Calculated properties

Task: estimate the r2SCAN on r2SCAN+rVV10 geometries result for a surface Cu atom (bonded to H and 9 Cu, and to N of the adsorbate; 0.2 Å above the adsorbate-free surface's top heavy atom) beside the adsorbed product of the step NH2* → NH* + H* (earlier: NH2 is adsorbed alone) on bare Cu(111) slab (θ = 1.14 nm⁻²) (remark: the product may have lower forms).
Answer: ground-state Bader charge of Cu 0.31 e and final-state Bader charge of Cu, including the core-hole charge 0.79 e